Crystal  System  Theory  Remark  Result
bare TiN(100) following hydrogen adsorption, 11.2 × 10¹⁴ cm⁻² H added  removal of one surface atom as NH3(g), 0.71 nm² surface cell  rev-vdW-DF2//r2SCAN+rVV10  not checked against measurements; a rebuilt layer, which a real surface needn't reach; an upper bound  ΔE_removal at the most favorable site found, with any ligands drawn from the surface 1.08 eV
isolated Si adatom on Cu(100)  -  transition-state theory on RPBE with r2SCAN+rVV10's prefactor  the same calculation in r2SCAN+rVV10 missed its lab check on barriers; the prefactor is assumed, and may be tenfold off  rate constant kex(25 °C) per path for exchange with a surface atom 35000 s⁻¹; rate constant kex(100 °C) per path for exchange with a surface atom 1.6e+06 s⁻¹; rate constant kex(250 °C) per path for exchange with a surface atom 1.3e+08 s⁻¹; rate constant kex(400 °C) per path for exchange with a surface atom 1.5e+09 s⁻¹
otherwise clean Si(001)-2×1  band of the bend of GeH bonded to Ge and two Si (4 modes per cell) at the reacting site before the step H* + H* → H2(g) (at the two atoms of one dimer (Ge-H and Ge-H)), 2.4 nm² cell  rev-vdW-DF2  not checked against measurements  out-of-plane IR intensity per cell 0.3 km/mol
the transition state of the gas-phase reaction MoOCl4 + SiF(OH)(OSiH3)2 → Mo(OSiF(OSiH3)2)(OH)Cl4  singlet path; second reactant: a molecular model of a silanol beside a fluoride; surface modeled: silica  ωB97X-V  -  breaking H–O bond length 1.35 Å; bond order (Mayer) of the H–O bond undergoing cleavage 0.27; length of the developing molybdenum–oxygen bond 2.08 Å; Mayer bond order between the bond-forming Mo and O atoms 0.57; length of the developing hydrogen–oxygen bond 1.12 Å; Mayer bond order between the bond-forming H and O atoms 0.61
Sr-doped m-ZrO₂ (P21/c), 9.38 cat% Sr, with 4.69% compensating O vacancies  stress-free, Zr₂₉Sr₃O₆₁ SQS supercell, one configuration  HSE06  -  orientationally averaged static dielectric constant, clamped cell 19.6; lowest principal static κ at fixed strain 17.1; intermediate principal value of the clamped static dielectric tensor 20.2; highest principal component of the static clamped-strain permittivity 21.5
vacancy-compensated Pbcn-HfO₂ containing 3.12 at.% Y and 3.12 at.% Sc on a cation basis with 1.56% of its O sites empty  stress-free, Hf₃₀YScO₆₃ SQS supercell, one configuration  r2SCAN  not checked against measurements  shortest cell edge in the pseudocubic setting 4.930 Å; intermediate pseudocubic lattice constant 5.231 Å; maximum pseudocubic lattice parameter 5.719 Å
self-trapped holes (peroxide, charge state +2) in amorphous In-Zn-O (In:Zn = 2:1)  within a few Å of an O site at EV, initially d(O–Zn) = 1.88, 1.90 Å and d(O–In) = 2.05 Å  r2SCAN  a learned potential made the glass; not checked against measurements, and a related check on crystals missed; a single hole may be bound too weakly; one site in one model; includes a lasting rearrangement of the glass; a lower form of another sort isn't counted; the holes would rather be in the valence band  effective two-electron correlation energy (U_eff) -0.61 eV
gas-phase dissociative ionization e⁻ + SiMe3(iBu) → SiMe3 + iBu⁺ (rearranged) + 2 e⁻  -  ωB97M-V//ωB97X-D3(BJ)  not checked against measurements  thermochemical reaction threshold ΔE(0 K) 10.23 eV
SiHOC(CF₃)(CHC(CF₃)(O)) on Ru(0001)  -  RPBE//rev-vdW-DF2  the same calculation in rev-vdW-DF2 missed its lab check  ΔEf (references: H₂O(g), CH₄(g), SiH₄(g), HF(g), H₂(g)) 10.23 eV
V adatom on substrate-free graphene with a V2 (divacancy) defect  -  rev-vdW-DF2 on r2SCAN+rVV10 geometries  the same calculation in r2SCAN+rVV10 missed its lab check  depth of the deepest binding site below the free-atom energy (positive if bound) 6.59 eV; energy at the penetration transition state, referenced to the free atom -5.61 eV; most favourable site energy, adatom on the perfect sheet taken as zero -5.32 eV; energy at the top of the pass-through path measured from the adatom state on the pristine monolayer -4.34 eV
amorphous In-Ga-Zn-O (In:Ga:Zn = 3:2:1)  O atom (bonded to 1 In and 2 Ga; 3.05 Å from the defect) at an O vacancy holding one H (charge -1; as H on metal; the missing O was bonded to 3 In and 1 Ga; nearest metals Ga at 2.0 Å, In at 2.3 Å, In at 2.3 Å, In at 2.8 Å and Zn at 3.5 Å)  r2SCAN  not checked against measurements; a learned potential made the glass; it may ionize in a larger cell; metals trap two of the electrons, and in HSE06 such forms are almost never as stable as charge +1; includes a lasting rearrangement of the glass; without the cell's charged background, about 0.2 eV higher per unit of positive charge; with the core hole its sign may differ  ΔEB(O 1s, initial state) with respect to the pristine-film O average 0.02 eV; ΔEB(O 1s, initial state) with respect to the same site in the defect-free cell -0.37 eV
V_O complex with 2 N replacing 2 neighboring O, near the a-HfO₂/a-InGa₃Zn₂O₈ interface  within non-crystalline InGa₃Zn₂O₈, 0.7 Å from interface no. 1  HSE06  one site in one model; the defect moves or rebonds away from this site  total spin magnetisation in charge state +2 0.00 μ_B